Task: estimate the PBEsol, with HSE06's band energies result for S2Se2SnSr2 in Ama2.
Answer: momentum relaxation time of holes 7 fs, hole mobility from full matrix elements, along the best axis 9 cm²/(V s), size of the Seebeck coefficient with 10¹⁸ holes per cm³, by that model 570 μV/K, holes' density-of-states mass on HSE06's bands 1.96 mₑ, weighted electron mobility, the mobility times the density-of-states mass to the power 3/2 14 cm²/(V s) and weighted hole mobility, the mobility times the density-of-states mass to the power 3/2 18 cm²/(V s)

Q: What does HSE06 hybrid DFT give for AgK2Se4V in Fddd?
A: The theoretical band gap is 1.9 eV.

Task: estimate the r2SCAN meta-GGA result for AgLi5 in C2/m.
Answer: bulk modulus 21 GPa

Task: estimate the phonons at Γ and the response to a field (r2SCAN+rVV10) result for stannite Cu2CdSiTe4 in I-42m (temperature: 600, carriers: electrons, doping: 19).
Answer: static permittivity, as AMSET was given it 12.5 and polar phonon's effective energy 20 meV

Q: What does r2SCAN meta-GGA give for Au5Sr7 in C2/m?
A: The energy of formation is -0.7 eV per atom.

Task: estimate the r2SCANh result for Ba2Li3N4Nb in C2/c.
Answer: volume 15 Å³ per atom

Q: What does HSE06 hybrid DFT give for GaGePSr2 in P2_1/m?
A: The theoretical least direct gap is 0.88 eV.

Task: estimate the r2SCAN's bands fitted to HSE06's (with spin-orbit coupling) result for orthorhombic bismuth tantalate (temperature: 600, bands: hse06, doping: 19).
Answer: band gap of the bands used, in HSE06 with spin-orbit coupling, negative for an overlap 4.16 eV